Formula; Space group; Case; Method; Remark; Result
α-quartz silica; -; (C_Si–Na_i) defect complex, charge 0, spin 1/2, about C1 symmetry, nucleus: Si with 4 O at 1.60 to 1.65 Å, 2.65 Å from the atom with the most spin; r2SCAN on HSE06 geometries; the isotropic part lacks core polarization; "isotropic ²⁹Si hyperfine coupling a -17.6 MHz; axial ²⁹Si hyperfine coupling b (A∥ = a + 2b) -2.01 MHz"
bare Au(111); -; ordered monolayer of the alkyne C12H5F17 (R-C≡CH → RCC* + ½ H2, R = 1H,1H,2H,2H-perfluorodecyl), 2.75 molecules per nm², 1 per cell; rev-vdW-DF2; "this kind of calculation missed its lab check; such changes were mostly too negative; without the herringbone reconstruction"; change in work function on coating -0.34 eV
amorphous Al2O3 film on a monolayer of MoS2; -; "S atom (bonded to 3 Mo at 2.39 Å; 3.1 Å from the defect's centre; 1.5 Å into the monolayer MoS2 from the interface) at an O dangling bond (backed by two Al) (charge -1; 1.1 Å into the amorphous Al2O3 from the interface) in a stack"; r2SCAN ΔSCF on HSE06+D3(BJ) geometries; "atoms' shifts narrowly missed their lab check; one small model of the interface; includes a wider rearrangement of the stack"; core-level S 2p binding-energy shift (relative to the mean line inside the monolayer MoS2 without the defect) -0.29 eV
Ru(0001)-(2×2) with 0.25 ML of O in hcp sites; -; Br atom (bonded to Si) of intact adsorbed SiBr4, surface coverage 0.99 nm⁻²; RPBE ΔSCF on r2SCAN+rVV10 geometries; "its lab check passed, but had no case like this; at best metastable, as a reacted form is lower"; core-level Br 3d5/2 binding energy (from the Fermi level, calibrated to one measured line) 69.37 eV
reaction Ti(NH2)Cp2* → Ti(NH2)(Cp)* + (Cp)* on N/Ti-terminated TiN(100); -; -; r2SCAN+rVV10//rev-vdW-DF2; this method puts whole depositions too far uphill; reaction energy (each species adsorbed separately) -0.02 eV
hydroxylated monoclinic HfO2(-111) slab carrying 2.3 bridging and 2.3 terminal OH groups per square nanometer; -; band of the antisymmetric Ga-C stretch of CH2 bonded to C and Ga (one mode per cell) at the reacting site after the step O-H* + GaEt3 → O-GaEt2* + C2H6, supercell cross-section 1.3 nm²; PBEsol; "such values missed their lab check in r2SCAN+rVV10; the product may have lower forms"; harmonic wavenumber 555 cm-1
Y_1 on Co(0001); -; -; transition-state theory on RPBE; "the same calculation in r2SCAN+rVV10 missed its lab check on barriers; only a scale, as the barrier is under 3 kT"; "rate per path of hopping in the easiest direction (25 °C) 7.6e+10 s⁻¹; rate per path of hopping in the easiest direction (100 °C) 1.4e+11 s⁻¹; rate per path of hopping in the easiest direction (250 °C) 2.6e+11 s⁻¹; rate per path of hopping in the easiest direction (400 °C) 3.8e+11 s⁻¹"
gas-phase reaction AlH2Me → AlH + CH4; -; -; transition-state theory on CCSD(T)//PBE0-D3(BJ); not checked against measurements; "log10 of the high-pressure rate constant in s⁻¹ (200 °C) -20.5; log10 of the high-pressure rate constant in s⁻¹ (300 °C) -14.5; log10 of the high-pressure rate constant in s⁻¹ (400 °C) -10.3"
the reaction RuH2(PF3)* → RuH2* + PF3* on Al/Ru-terminated RuAl(110); -; -; harmonic transition-state theory on optB88-vdW//rev-vdW-DF2; "the same calculation in rev-vdW-DF2 missed its lab check on barriers; the saddle has no imaginary mode on a rigid slab"; log10 of the backward rate constant in s⁻¹ (300 °C, per site at unit coverages) 11.0
gallium vacancy near the heterointerface of pseudomorphic In0.5Ga0.5As grown on InP(001); -; depth 5.2 Å in In0.5Ga0.5As from interface 1, 4 As nearest neighbours; HSE06; "one site in one model; a broken-symmetry spin state; this method missed its lab check"; effective correlation energy U (charge -2) 0.32 eV
ferroelectric orthorhombic (Pca2_1) Hf0.5Zr0.5O2(111) sandwiched between short-circuited Ir(111) electrodes; -; 6 cation planes thick, ordered alloy, fcc Ir strained to fit the film, abrupt single-domain model, polarization counted from cubic fluorite, with 1/2 O added for each outermost cation at its top interface, polarized toward the top interface; PBEsol on r2SCAN+rVV10 geometries; the same calculation in HSE06 missed its lab check; "electron barrier (interface that the polarization points away from) 1.89 eV; electron barrier (interface that the polarization points toward) 2.28 eV; hole barrier (interface that the polarization points away from) 2.15 eV; hole barrier (interface that the polarization points toward) 1.76 eV"
substitutional H on an O site in amorphous indium niobium oxide (In/Nb = 5/1); -; mean of the values at the individual sites; HSE06 (relaxed in HSE06) + transition-state theory with r2SCAN prefactors; "a learned potential made the glass; not checked against measurements"; "log10 of the lowest-barrier hop's rate per second (charge +1, H moves among the metals, at 100 °C) -7.1; log10 of the lowest-barrier hop's rate per second (charge +1, H moves among the metals, at 250 °C) -1.4; log10 of the lowest-barrier hop's rate per second (charge +1, H moves among the metals, at 400 °C) 1.8"
gaseous BH3(NH3); -; name: amminetrihydridoboron; G0W0@ωB97X-D3(BJ)//ωB97X-D3(BJ); -; "binding energy of occupied level 1 (counted from the highest, with levels of like energy grouped) 10.9 eV; binding energy of occupied level 2 (counted from the highest, with levels of like energy grouped) 13.1 eV; binding energy of occupied level 3 (counted from the highest, with levels of like energy grouped) 17.7 eV; binding energy of occupied level 4 (counted from the highest, with levels of like energy grouped) 18.9 eV"
reaction Al(N(CH3)2)3* → Al(N(CH3)2)2* + N(CH3)2* on Al/Sc-terminated Al3Sc(111) precovered with 3.4 N(CH3)2 per nm²; -; cell cross-section 2.03 nm^2; optB88-vdW//rev-vdW-DF2; "the same calculation in rev-vdW-DF2 missed its lab check on clean surfaces' barriers; the layer rearranges into a higher form than its reference, and a lower one may exist; any barrier to entering the layer is left out"; energy of the transition state relative to the gas-phase reactant -0.23 eV
wurtzite AlN with 4.17% Sr and 4.17% Zr on the cation sublattice; -; cell relaxed to zero stress, single Al44Sr2Zr2N48 SQS, lowest-energy polarization inversion path found with no imposed uniformity, 48 f.u.; HSE06 on r2SCAN+rVV10 geometries; -; computed band gap (at the transition state) 3.96 eV
initially bare 4H-SiC(11-20) after adsorption of 14.9 HCl per nm²; -; removal of one surface atom as SiCl3(g), 1.07 nm^2 surface supercell; r2SCAN+rVV10; "not checked against measurements; a rebuilt layer, which a real surface needn't reach; an upper bound"; removal energy (at the easiest site found, with any ligands taken from the surface) 3.20 eV
second intermediate of aqueous Ge-Sn bond oxidation by H2O2 in the GeSn cluster model GeF3-SnH3; -; "3 further explicit waters, etchant at 1 mol/L, multistep oxidation; at this point: with the bond broken and nothing in its place"; ωB97M-V/SMD//B3LYP-D4; -; "intrinsic atomic orbital charge on the central Ge 1.01 e; intrinsic atomic orbital charge on the leaving Sn 1.10 e"
gas-phase oxygen transfer Ru(cymene) + N2O → RuO(cymene) + N2; -; cymene: p-cymene; ωB97M-V//ωB97X-D3(BJ) (ωB97X-V for some structures); this method missed its lab check on transition metals' reaction enthalpies; "reaction enthalpy at 298 K -345.2 kJ/mol; Gibbs energy of reaction at 100 °C and 1 bar -338.5 kJ/mol; Gibbs energy of reaction at 200 °C and 1 bar -336.3 kJ/mol; Gibbs energy of reaction at 300 °C and 1 bar -334.1 kJ/mol; Gibbs energy of reaction at 400 °C and 1 bar -331.8 kJ/mol"
metathesis reaction PtHCl(CO)2 + SiH4 → PtH2(CO)2 + SiH3Cl in the gas phase; -; -; PW6B95-D3(BJ)//ωB97X-D3(BJ); not checked against measurements; transition-state enthalpy at 298 K (relative to the separated reactants, singlet path, step 1 of 2) 69.5 kJ/mol
magnesium oxide; Fm-3m; Tc_Mg, N↑ − N↓ equivalent to 2 μB at q = +1 and 1 μB at q = 0; r2SCAN; such energies were too low in their lab check; "vertical emission energy if radiative (electron capture at charge +1) 1.10 eV; vertical photoionization energy (electron release from charge 0) 3.41 eV; vertical emission energy if radiative (hole capture at charge 0) 2.28 eV; vertical photoionization energy (hole release from charge +1) 4.59 eV"
transition state for F diffusion into Mo(111); -; 9.7×10¹⁴ F atoms/cm² adlayer (5 per cell), weakest-bound atom, others on the surface, between most stable sites at ≤ 2.15 Å and 2.15–4.3 Å depth; rev-vdW-DF2; -; "largest displacement of a host atom (in the cell, from all its F atoms together) 0.53 Å; strain energy of the host lattice (in the cell, from all its F atoms together) 2.80 eV"
C; Fd-3m; Mg on C's site next to O on C's site, charge +1, spin 3/2, about Cs symmetry, nucleus: O with 2 C at 1.42 Å and 1 Mg at 1.72 Å, part of the defect, 2.09 Å from the atom with the most spin; r2SCAN on HSE06 geometries; "the ground state is unsure; in a test radical the isotropic part was over 25% off the all-electron value"; "isotropic ¹⁷O hyperfine coupling a -57.9 MHz; axial ¹⁷O hyperfine coupling b (A∥ = a + 2b) -5.15 MHz"
cobalt disilicide; Fm-3m; Sc_Si; PBEsol on r2SCAN geometries; not checked against measurements; solution energy (against bulk Sc and bulk Si) 0.71 eV
zinc-blende ZnSe; F-43m; vacancy of Se next to a vacancy of Se, in its lowest form at each charge; HSE06; "energies and stresses disagree on it; not checked against measurements"; "pressure coefficient of the transition level's height above the valence band (+2/0) -90 meV/GPa; pressure coefficient of the transition level's depth below the conduction band (+2/0) 162 meV/GPa"